{"compound": "MnHg2Pb2", "space_group": "Fmmm", "method": "TPSS", "total magnetic moment per atom [μB per atom]": 0.56}
{"compound": "InGaO3", "space_group": "Cm, No. 8", "system": "-1% strain applied along the [010] axis", "method": "HSEsol", "remark": "doubtful: it includes the strain energy of another functional's geometry", "E_strained − E_unstrained [meV atom⁻¹]": -0.859}